{"formula": "RhPtGe", "sg": "F-43m", "case": "(110) surface, 4.1 Å film", "xc": "DFT (PBEsol)", "γ_surf [J m⁻²]": 1.9}
{"formula": "Ba3SiO5", "sg": "I4/mcm", "case": "Ca-on-Ba substitution (10-fold site), 1 in 12", "xc": "r2SCAN+rVV10", "remark": "doubtful: the cell isn't fully relaxed", "calculated largest energy gap near the Fermi level [eV]": 4.148, "calculated E_gap (HOMO-LUMO) [eV]": 4.148}
{"formula": "Li6S2Se", "sg": "I4/mmm", "xc": "DFT (PBEsol)", "calculated lowest direct bandgap [eV]": 3.291}
{"formula": "ZnCd3S4", "sg": "Amm2", "case": "neutral Cd-site vacancy (site 1 of 2), 32-atom cell, from the pure elements", "xc": "DFT-LDA", "remark": "doubtful: it includes the strain energy of another functional's geometry", "formation energy [eV]": 4.0}
{"formula": "Al4Pd5Ta", "sg": "P4/mmm", "xc": "r2SCAN meta-GGA", "mean atomic volume [Å3/atom]": 15}
{"formula": "Fe2P2O7", "sg": "C2/m", "case": "Si substituting for P, 1 in 6", "xc": "r2SCAN meta-GGA", "remark": "doubtful: the reference from which the result counts may be unsound", "energy of substitution [eV]": -3.1}
{"formula": "HfMgAs2(11-20) slab", "sg": "R-3m", "case": "11.4 Å film", "xc": "r2SCAN meta-GGA", "IP [eV]": 4.4}
{"formula": "BaCu8P4", "sg": "P-1", "case": "Zn substituting for Cu (11-fold site), 1 in 16", "xc": "r2SCAN meta-GGA", "electronic DOS in a window of about ±0.4 eV centered on the Fermi energy [states/eV per atom]": 0.264}